Calculated properties

* tetragonal La4Co3O10: r²SCAN (remark: the magnetic order is undecided) maximum local moment m_max 2.03 μB, μ_0M 0.00 T, unsigned degree of spin polarisation at E_F 0.0 %, energy of the lowest non-ferromagnetic order relative to the ferromagnetic state -2 meV per magnetic atom
* triclinic Ag2Mo2O7 (P-1): r2SCANh net magnetization 0.00 μ_B/atom
* monoclinic RaPb4WO8 (P2/c): r²SCAN calculated minimum direct band gap 2.38 eV
* hexagonal PuHg2 (P6/mmm): HSE calculated VBM–CBM gap 0.00 eV